DFT results

compound & space group & case & functional & result \\
\hline
CsCuZrCl6 & R3m, rhombohedral & - & the Bethe-Salpeter equation (on r2SCAN's bands) & BSE-calculated electron–hole binding energy of the lowest-lying spin-singlet exciton 1.053 eV; energy of the first bright exciton relative to the lowest singlet exciton 0.000 meV; total oscillator strength density of the lowest-lying bright exciton 0.64 per nm³; exciton singlet–triplet splitting 52.9 meV \\
Cs2CaH4 & I4/mmm, tetragonal & - & the Bethe-Salpeter equation (on r2SCAN's bands) & BSE-calculated electron–hole binding energy of the lowest-lying spin-singlet exciton 0.827 eV; energy of the first bright exciton relative to the lowest singlet exciton 0.000 meV; total oscillator strength density of the lowest-lying bright exciton 2.77 per nm³; lowest bright exciton oscillator strength for optimally polarised light 4.2 per nm³; exciton singlet–triplet splitting 308.0 meV \\
CsBH4 & P42/nmc & - & the Bethe-Salpeter equation (on r2SCAN's bands) & BSE-calculated electron–hole binding energy of the lowest-lying spin-singlet exciton 1.384 eV; energy of the first bright exciton relative to the lowest singlet exciton 0.000 meV \\
cubic double perovskite Ba2CaMoO6 & - & - & the Bethe-Salpeter equation (on r2SCAN's bands) & BSE-calculated electron–hole binding energy of the lowest-lying spin-singlet exciton 0.982 eV; energy of the first bright exciton relative to the lowest singlet exciton 560 meV; total oscillator strength density of the lowest-lying bright exciton 1.25 per nm³; exciton singlet–triplet splitting 333.9 meV \\
NaNbN2 & Pna21 & - & the Bethe-Salpeter equation (on r2SCAN's bands) & BSE-calculated electron–hole binding energy of the lowest-lying spin-singlet exciton 0.376 eV; energy of the first bright exciton relative to the lowest singlet exciton 0.000 meV; energy of the first non-dark singlet exciton relative to the lowest singlet 0.000 meV; total oscillator strength density of the lowest-lying bright exciton 2.70 per nm³; lowest bright exciton oscillator strength for optimally polarised light 8.1 per nm³; exciton singlet–triplet splitting 80.6 meV \\
CeHg3Se2F6 & P321, trigonal & - & the Bethe-Salpeter equation (on r2SCAN's bands) & BSE-calculated electron–hole binding energy of the lowest-lying spin-singlet exciton 0.309 eV; exciton singlet–triplet splitting 1.0 meV \\
Cs4Ti4Ge3O16 & R3m, rhombohedral & gap: G0W0 & the Bethe-Salpeter equation (on r2SCAN's bands) & BSE-calculated electron–hole binding energy of the lowest-lying spin-singlet exciton 1.651 eV; energy of the first non-dark singlet exciton relative to the lowest singlet 80 meV; exciton singlet–triplet splitting 75.5 meV \\
LiSr2MnH6 & Fm-3m & - & the Bethe-Salpeter equation (on r2SCAN's bands) & BSE-calculated electron–hole binding energy of the lowest-lying spin-singlet exciton 1.164 eV; energy of the first non-dark singlet exciton relative to the lowest singlet 871 meV; exciton singlet–triplet splitting 439.7 meV \\
BrCl & Cmcm & - & the Bethe-Salpeter equation (on r2SCAN's bands) & BSE-calculated electron–hole binding energy of the lowest-lying spin-singlet exciton 1.333 eV; energy of the first bright exciton relative to the lowest singlet exciton 1005 meV; total oscillator strength density of the lowest-lying bright exciton 17.44 per nm³; lowest bright exciton oscillator strength for optimally polarised light 52.3 per nm³; exciton singlet–triplet splitting 573.5 meV \\
lithium nitride hydride (Li4NH) & I41/a, tetragonal & - & the Bethe-Salpeter equation (on r2SCAN's bands) & BSE-calculated electron–hole binding energy of the lowest-lying spin-singlet exciton 0.464 eV; exciton singlet–triplet splitting 99.0 meV \\
Sr2NbN3 & C2/c, monoclinic & - & the Bethe-Salpeter equation (on r2SCAN's bands) & BSE-calculated electron–hole binding energy of the lowest-lying spin-singlet exciton 0.461 eV; energy of the first bright exciton relative to the lowest singlet exciton 36 meV; energy of the first non-dark singlet exciton relative to the lowest singlet 36 meV; total oscillator strength density of the lowest-lying bright exciton 0.54 per nm³; lowest bright exciton oscillator strength for optimally polarised light 1.6 per nm³; exciton singlet–triplet splitting 56.5 meV \\
metaarsenous acid (HAsO2) & P21/c, monoclinic & - & the Bethe-Salpeter equation (on r2SCAN's bands) & BSE-calculated electron–hole binding energy of the lowest-lying spin-singlet exciton 1.005 eV; energy of the first bright exciton relative to the lowest singlet exciton 41 meV; energy of the first non-dark singlet exciton relative to the lowest singlet 41 meV; total oscillator strength density of the lowest-lying bright exciton 4.06 per nm³; lowest bright exciton oscillator strength for optimally polarised light 12.2 per nm³; exciton singlet–triplet splitting 634.7 meV \\
Mg3ZnTa2O9 & P3c1 & gap: G0W0 & the Bethe-Salpeter equation (on r2SCAN's bands) & BSE-calculated electron–hole binding energy of the lowest-lying spin-singlet exciton 0.662 eV; energy of the first bright exciton relative to the lowest singlet exciton 0.000 meV; energy of the first non-dark singlet exciton relative to the lowest singlet 0.000 meV; total oscillator strength density of the lowest-lying bright exciton 0.42 per nm³; lowest bright exciton oscillator strength for optimally polarised light 0.6 per nm³; exciton singlet–triplet splitting 191.2 meV \\
Sr(PF6)F & P4212, tetragonal & gap: G0W0 & the Bethe-Salpeter equation (on r2SCAN's bands) & BSE-calculated electron–hole binding energy of the lowest-lying spin-singlet exciton 1.995 eV; energy of the first bright exciton relative to the lowest singlet exciton 23 meV; energy of the first non-dark singlet exciton relative to the lowest singlet 23 meV; exciton singlet–triplet splitting 301.7 meV \\
Rb2Be2O3 & P21/c, monoclinic & gap: G0W0 & the Bethe-Salpeter equation (on r2SCAN's bands) & BSE-calculated electron–hole binding energy of the lowest-lying spin-singlet exciton 1.096 eV; energy of the first bright exciton relative to the lowest singlet exciton 26 meV; energy of the first non-dark singlet exciton relative to the lowest singlet 26 meV; total oscillator strength density of the lowest-lying bright exciton 0.17 per nm³; lowest bright exciton oscillator strength for optimally polarised light 0.5 per nm³; exciton singlet–triplet splitting 137.5 meV \\
NaScIn2F6 & Fm-3m, cubic & - & the Bethe-Salpeter equation (on r2SCAN's bands) & BSE-calculated electron–hole binding energy of the lowest-lying spin-singlet exciton 0.517 eV; energy of the first bright exciton relative to the lowest singlet exciton 78 meV; total oscillator strength density of the lowest-lying bright exciton 10.13 per nm³; lowest bright exciton oscillator strength for optimally polarised light 10.1 per nm³ \\
tetragonal scheelite BiVO4 & I41/a & - & the Bethe-Salpeter equation (on r2SCAN's bands) & BSE-calculated electron–hole binding energy of the lowest-lying spin-singlet exciton 0.315 eV; energy of the first bright exciton relative to the lowest singlet exciton 0.000 meV; total oscillator strength density of the lowest-lying bright exciton 4.30 per nm³; lowest bright exciton oscillator strength for optimally polarised light 6.4 per nm³; exciton singlet–triplet splitting 54.6 meV \\
kieserite (MgSO4·H2O) & - & gap: G0W0 & the Bethe-Salpeter equation (on r2SCAN's bands) & BSE-calculated electron–hole binding energy of the lowest-lying spin-singlet exciton 1.177 eV; energy of the first bright exciton relative to the lowest singlet exciton 623 meV; energy of the first non-dark singlet exciton relative to the lowest singlet 623 meV; total oscillator strength density of the lowest-lying bright exciton 0.21 per nm³; lowest bright exciton oscillator strength for optimally polarised light 0.6 per nm³; exciton singlet–triplet splitting 301.8 meV \\
calcium nitride hydride (Ca2NH) & R-3m, rhombohedral & gap: G0W0 & the Bethe-Salpeter equation (on r2SCAN's bands) & BSE-calculated electron–hole binding energy of the lowest-lying spin-singlet exciton 0.429 eV; exciton singlet–triplet splitting 38.7 meV \\
Na3HS & Pm-3m, cubic & - & the Bethe-Salpeter equation (on r2SCAN's bands) & BSE-calculated electron–hole binding energy of the lowest-lying spin-singlet exciton 0.695 eV; energy of the first bright exciton relative to the lowest singlet exciton 0.000 meV; total oscillator strength density of the lowest-lying bright exciton 15.61 per nm³; lowest bright exciton oscillator strength for optimally polarised light 15.6 per nm³; exciton singlet–triplet splitting 250.3 meV \\
LiBa(CO3)F & P-6, hexagonal & - & the Bethe-Salpeter equation (on r2SCAN's bands) & BSE-calculated electron–hole binding energy of the lowest-lying spin-singlet exciton 2.946 eV; energy of the first bright exciton relative to the lowest singlet exciton 2210 meV; total oscillator strength density of the lowest-lying bright exciton 0.51 per nm³; lowest bright exciton oscillator strength for optimally polarised light 0.8 per nm³; exciton singlet–triplet splitting 294.9 meV \\
NaH & Fm-3m & - & the Bethe-Salpeter equation (on r2SCAN's bands) & BSE-calculated electron–hole binding energy of the lowest-lying spin-singlet exciton 1.366 eV; energy of the first bright exciton relative to the lowest singlet exciton 0.000 meV; total oscillator strength density of the lowest-lying bright exciton 41.52 per nm³; lowest bright exciton oscillator strength for optimally polarised light 41.5 per nm³; exciton singlet–triplet splitting 545.8 meV \\
Na2PdO2 & Immm, orthorhombic & gap: G0W0 & the Bethe-Salpeter equation (on r2SCAN's bands) & BSE-calculated electron–hole binding energy of the lowest-lying spin-singlet exciton 1.811 eV; E(first bright exciton) − E(S1) 1086 meV; energy of the first non-dark singlet exciton relative to the lowest singlet 940 meV; total oscillator strength density of the lowest-lying bright exciton 0.57 per nm³; lowest bright exciton oscillator strength for optimally polarised light 1.7 per nm³; exciton singlet–triplet splitting 527.5 meV \\
aluminium vanadate (AlVO4) & Cmm2, orthorhombic & - & the Bethe-Salpeter equation (on r2SCAN's bands) & BSE-calculated electron–hole binding energy of the lowest-lying spin-singlet exciton 0.827 eV; energy of the first bright exciton relative to the lowest singlet exciton 632 meV; total oscillator strength density of the lowest-lying bright exciton 0.34 per nm³; lowest bright exciton oscillator strength for optimally polarised light 1.0 per nm³; exciton singlet–triplet splitting 85.5 meV \\